DFT results

compound  space group  system  method  result
orthorhombic Si₅CGe₄  #44  under biaxial strain of +0.5% in the (001) plane  DFT-PBEsol  longest center-to-vertex distance in the Si coordination polyhedron 2.380 angstrom; out-of-plane strain normal to (001) -0.400 %
orthorhombic PtNiSi₂  #26  -  DFT-PBE  longest center-to-vertex distance in the Si coordination polyhedron 2.769 angstrom
orthorhombic silicon(IV) oxide (SiO₂)  #33  under uniaxial strain of -2.25% in the [001] direction  DFT-PBE  longest center-to-vertex distance in the Si coordination polyhedron 1.627 angstrom; average transverse strain 0.059 %
SnGeSi4O12  C2  at 2 GPa  DFT-PBEsol  longest center-to-vertex distance in the Si coordination polyhedron 1.636 angstrom; volume change -5.536 %